MgPb2Sn2Te5 [Imm2]
functional: DFT (LDA)
remark: doubtful: it includes the strain energy of another functional's geometry
formation energy per atom: -0.38 eV/atom